[r2SCAN+rVV10] CF2 adsorbed on W(110), with half a layer of O in threefold hollows (2×1), coverage 0.88 per nm², intact (remark: not checked against measurements; at best metastable, as a reacted form is lower in r2SCAN+rVV10): adsorption energy (negative if bound) = -2.47 eV